| compound | space group | theory | result |
|---|---|---|---|
| zinc blende ZnPo | - | r²SCAN | magnetic moment 0.00 μB per atom |
| Cu6TaNbSe8 | #115 | r²SCAN | D_calc 5.88 g/cc; formation energy ΔEcp relative to the most competing phases 0 meV/atom; cohesive energy (E_coh) 4.23 eV atom⁻¹ |
| Sc5Si6 | #65 | linear response in r²SCAN | λ 0.24 |
| TlIn5S6 | #11 | HSE06 with spin-orbit coupling where it matters, at 300 K | density of states effective mass for electrons mde with the HSE06 hybrid functional 0.70 m_0 |
| Ti6Ga2C | #164 | r²SCAN | D_calc 5.37 g/cc; formation energy ΔEcp relative to the most competing phases 44 meV/atom; cohesive energy (E_coh) 5.13 eV atom⁻¹; Fermi-level density of states 0.75 per eV per atom |
| Ca2CuFeO3Se | #129 | HSE06 | theoretical VBM–CBM gap 2.19 eV |
| CeAu2Al2 | #129 | r²SCAN | maximum local moment m_max 1.00 Bohr magnetons; volume magnetization μ0M 0.00 T; unsigned degree of spin polarisation at EF 0.00 %; ferromagnetic stabilization energy relative to the lowest competing magnetic order -12 meV per magnetic atom |
| CaCu5-type YCu5 | - | r²SCAN, from the optical spectrum | conduction-electron plasma energy 6.06 eV |
| HfTiCN | #160 | r²SCAN+rVV10 | volume 10.9 A^3/atom |
| langasite-type STGS | - | Boltzmann equation in r²SCAN | coherence fraction κC/(κP + κC) at 300 K from r2SCAN BTE calculations 26.17 %; κph anisotropy (most conductive over least conductive direction) at T = 300 K in r2SCAN 1.66; lattice thermal conductivity along the least conductive direction at 300 K (r2SCAN) 1.44 W m⁻¹ K⁻¹; mean phonon Γ/ω (r2SCAN, 300 K) 2.9 %; average lattice thermal conductivity at 300 K from the Boltzmann transport equation with r2SCAN 1.76 W m⁻¹ K⁻¹ |
| AlGeSe | #166 | HSE06 | theoretical VBM–CBM gap 1.41 eV |
| MgCdZn2S4 | #82 | r²SCAN | magnetic moment 0.00 μB per atom |